Simulation summary

vdW-DF2 run on FeSb2O4 [P42/mbc] finished: ΔEf = -1.40 eV/atom
RPBE run on α-strontium metasilicate [C2/c, monoclinic] finished: ΔEf = -2.86 eV/atom [measured: formation enthalpy = -371.2 kcal/mol, or -3.219 eV/atom (single crystal, 298 K)]
r2SCAN0 run on pyrite-type silicon diphosphide finished: ΔEf = -0.14 eV/atom
r2SCAN+D3 run on PbFeO(BO3) [Pnma] finished: ΔEf = -1.93 eV/atom